Computed values

* O'3-NiNaO2 (space group C2/m): r2SCAN+U elastic shear modulus 80.6 GPa, tensile modulus 199 GPa
* Pt3DySi2 (space group C2/m): DFT (r2SCAN) elastic shear modulus 65 GPa, tensile modulus 173 GPa
* MgNa2Si2O6 (space group Fdd2): DFT (r2SCAN) elastic shear modulus 37 GPa, tensile modulus 94 GPa
* ReMg31C48 (space group Cm): DFT (r2SCAN) elastic shear modulus 69 GPa, tensile modulus 175 GPa
* Pt2Pd3Sb (space group Cmmm): DFT (r2SCAN) elastic shear modulus 43 GPa, tensile modulus 119 GPa
* Nb3ZrC (space group Pnma): DFT (LDA) elastic shear modulus 85 GPa, tensile modulus 222 GPa
* Zn3Ni2Ca (space group P6/mmm): r2SCAN+rVV10 elastic shear modulus 42 GPa, tensile modulus 110 GPa
* SrTiP2O8 (space group C2/c): r2SCAN+rVV10 elastic shear modulus 51 GPa, tensile modulus 127 GPa